| Crystal | Space group | Case | Functional | Result |
|---|---|---|---|---|
| MnAu2(110) surface | I4/mmm | 4.7 Å film | GGA-PBEsol | mean nearest-neighbour distance 2.735 Å; film thickness measured between the outermost atomic centers 2.489 Å; shortest interatomic distance d_min 2.735 Å |
| ScInSe3 | P3m1 | sheet, 3 layers | r2SCAN+D3(BJ) | mean nearest-neighbour distance 2.585 Å; thickness t measured between outermost atomic centres 26.19 Å; average layer spacing d_avg 9.775 Å |
| Nb3W2Mo | P3m1 | (11-20) surface, 9.1 Å film | GGA-PBE | mean nearest-neighbour distance 2.709 Å; film thickness measured between the outermost atomic centers 6.876 Å; shortest interatomic distance d_min 2.659 Å |
| PtPdSe4(010) surface | P21/c | 8.9 Å film | GGA-PBEsol | mean nearest-neighbour distance 2.385 Å; film thickness measured between the outermost atomic centers 7.741 Å; shortest interatomic distance d_min 2.366 Å |
| PAsO4 | Pnma | sheet, 1 layer | r2SCAN+D3(BJ) | mean nearest-neighbour distance 1.575 Å; thickness t measured between outermost atomic centres 4.984 Å; a-axis lattice constant 5.072 Å; lattice parameter b 7.249 Å |
| MnFePtGa(110) surface | F-43m | 6.3 Å film | GGA-PBE | mean nearest-neighbour distance 2.559 Å; film thickness measured between the outermost atomic centers 4.545 Å; shortest interatomic distance d_min 2.515 Å |
| TiCoNiSi2(100) surface | I-4m2 | 7.1 Å film | GGA-PBEsol | mean nearest-neighbour distance 2.265 Å; film thickness measured between the outermost atomic centers 5.638 Å; shortest interatomic distance d_min 2.163 Å |
| ZrNi | - | (010) film, about 10 Å thick, with Hf for the outermost Zr | GGA-PBE | mean nearest-neighbour distance 2.638 Å; thickness t measured between outermost atomic centres 7.532 Å; distance from a substituted site to the nearest host atom in the film 2.655 Å |